| Crystal | Space group | Method | Remark | Result |
|---|---|---|---|---|
| InTlBi2 | I-42d | PET-MAD-S 1.6 (machine-learned potential) | - | volume 39.7 Å³ per atom |
| SnSi3Ge4 | R3m | PET-OMAD-S (machine-learned potential) | without LO-TO splitting | highest zone-center phonon frequency 388 cm⁻¹ |